Calculated properties

HSE06 run on monoclinic YInGa₂S₆ [C2/c] finished: calculated Eg (direct) = 2.39 eV, calculated band gap including spin-orbit coupling = 2.36 eV
r2SCAN+rVV10 run on triclinic C₆H₁₄Cl₃N₂NaO₈ [P1̄] finished: calculated Eg (direct) = 3.67 eV
HSE06 run on triclinic La₆SnO₁₂ [P1̄] finished: calculated Eg (direct) = 0.24 eV
HSE06 run on orthorhombic CoMnO₄ [Pmc2₁] finished: calculated Eg (direct) = 2.60 eV
r2SCAN+U run on triclinic MgVP₂O₇ [P1̄] finished: calculated Eg (direct) = 2.65 eV
HSE06 run on hexagonal Cs₄K₂BiAs [P6̄m2] finished: calculated Eg (direct) = 0.70 eV, calculated band gap including spin-orbit coupling = 0.28 eV, calculated min. direct gap (incl. SOC) = 0.33 eV
r2SCAN run on rhombohedral Ba₄CoI₂O₁₂ [R3̄m] finished: calculated Eg (direct) = 1.41 eV, calculated band gap including spin-orbit coupling = 1.36 eV
HSE06 run on tetragonal BaCaSn [P4/nmm] finished: calculated Eg (direct) = 0.65 eV, calculated band gap including spin-orbit coupling = 0.50 eV, calculated min. direct gap (incl. SOC) = 0.52 eV
HSE06 run on cubic Ba₂PtTiO₆ [Fm3̄m] finished: calculated Eg (direct) = 2.48 eV, calculated band gap including spin-orbit coupling = 2.38 eV, calculated min. direct gap (incl. SOC) = 2.42 eV
r2SCAN+U run on tetragonal RbFeF₄ [P4/mmm] finished: calculated Eg (direct) = 3.61 eV
r2SCAN+rVV10 run on monoclinic Cs₂TlSbBr₆ [P2₁/c] finished: calculated Eg (direct) = 1.65 eV, calculated band gap including spin-orbit coupling = 1.17 eV
HSE06 run on trigonal Cs₃RbMo₂O₈ [P3̄m1] finished: calculated Eg (direct) = 6.14 eV, calculated band gap including spin-orbit coupling = 6.09 eV